First-principles data

Formula & Space group & Functional & Shear modulus [GPa] & Young's modulus [GPa] & lab value \\
\hline
Ni2PdCu2 & I4/mmm & r2SCAN & 65 & 174 & - \\
CaCdAlAsS2 & R3m & r2SCAN+rVV10 & 30.4 & 78.7 & - \\
ZrV2O5 & C2/c & r2SCAN+U & 88 & 231 & - \\
TaCuSi & Pnma & r2SCAN & 108 & 276 & - \\
dititanium trioxide & Pbcn & r2SCAN+U & 89 & 235 & Ti2O3 (R-3c): shear modulus = 94.5 GPa \\
Zr3O & P6/mmm & PBEsol & 75 & 190 & - \\
triiron tetraoxide & R-3 & r2SCAN+U & 22 & 61 & Fe3O4 (magnetite, Fd-3m): Young's modulus = 219 GPa (mineral average); Fe3O4 (magnetite, inverse spinel, Fd-3m): shear modulus = 60.3 GPa (single crystal, Voigt-Reuss-Hill average from single-crystal constants, GHz ultrasonic interferometry) \\
Ir2MnSn & I4/mmm & r2SCAN & 87 & 231 & - \\
LaTh3Co2C4H2 & C2 & r2SCAN & 70 & 179 & - \\
WReSi & Pnma & r2SCAN & 95 & 257 & - \\
MgMnB4 & Pbam & r2SCAN & 169 & 392 & - \\
LiNbMoB6 & P-6m2 & r2SCAN & 227 & 524 & - \\